First-principles data

We ran HSE06 hybrid DFT on a gadolinium-on-magnesium substitution in MgO (in the q = +1 charge state) and found that its Gd–O distance to the 6 nearest O neighbors is 2.20 Å and its Gd–O bond-stretching force constant (6 nearest O neighbours) is 7.0 eV/Å².